Simulation summary

Formula  Symmetry  Functional  Remark  Formation energy [eV/atom]
intermetallic Ni2AuIn2  P4/mbm  hybrid DFT (HSE06)  doubtful: it includes the strain energy of another functional's geometry  -0.18
ordered Cu2MgSi0.5Ge0.5Se4  Amm2  DFT-LDA  doubtful: it includes the strain energy of another functional's geometry  -0.43
lutetium oxyselenide  P63/mmc  DFT (PBEsol)  -  -3.11
CaCo2B2N  I4/mmm  PET-OMat-S (machine-learned potential)  -  -0.65
intermetallic Ru5Ni  R32  hybrid DFT (HSE06)  doubtful: it includes the strain energy of another functional's geometry  0.13
ordered Cd0.6Zn0.4S0.6Te0.4  Cm  PET-OMat-S (machine-learned potential)  -  -0.58
ordered Mg2Si0.5Ge0.5O4  F-43m  DFT (PBEsol)  -  -2.63
Sr6N2BiSb  Fm-3m  SCAN  -  -1.07